Calculated properties

With r²SCAN, we obtain for a dilute Na solute in V2C (space group P-3m1) a solution energy of Na on the V site of 4.73 eV, an enthalpy of solution of Na substituting for V at the solubility limit of 4.73 eV, a volume change per Na atom substituting for V of 5.6 Å^3 and a solute–vacancy binding energy of Na substituting for V of 1.20 eV.